Calculated properties

| Compound | Symmetry | Theory | Remark | Largest atomic moment [μB] | Magnetisation [T] | Lead of parallel spins over the best other order [meV per magnetic atom] |
|---|---|---|---|---|---|---|
| CsCr3O8 | No. 147 | r2SCAN+U | the magnetic order is undecided | 2.32 | 0.18 | 0.0 |